## Ta3Al2C in P4132
LAK results
formation energy: -0.54 eV/atom